Simulation summary

Calculations on an O dangling bond (backed by two Al) near the interface of amorphous Al2O3 on monolayer MoS2 (1.8 Å into the amorphous Al2O3 from interface 1) with TASK (remark: one site in one model; one charge is only metastable; the glass itself may hold the carrier; the same calculation in HSE06 missed its lab check) yield a (0/-1) charge transition level above the VBM of monolayer MoS$_{2}$ of -0.18 eV.
With HSE06+D3(BJ), we obtain for interstitial H near the interface of amorphous HfO2 on monolayer MoS2 (0.2 Å into the amorphous HfO2 from interface 1, bonded to 1 O at charge +1, bonded to 1 Hf at charge -1) (remark: one site in one model; one charge is only metastable; this method missed its lab check) a (+1/-1) charge transition level above the VBM of monolayer MoS$_{2}$ of 2.73 eV, a transition level below conduction band of monolayer MoS2 (+1/-1) of -0.61 eV, a defect level (+1/-1) above E$_{V}$ of a-HfO$_{2}$ of 3.55 eV and a thermodynamic transition level (+1/-1), energy below the conduction band minimum of amorphous HfO$_{2}$ of 2.00 eV.
Calculations on an S vacancy near the interface of amorphous SiO2 on monolayer MoS2 (1.5 Å into the monolayer MoS2 from interface 1) with HISS (remark: one site in one model; includes a wider rearrangement of the stack; a broken-symmetry spin state; the same calculation in HSE06 missed its lab check) yield a (0/-1) charge transition level above the VBM of monolayer MoS$_{2}$ of 1.18 eV.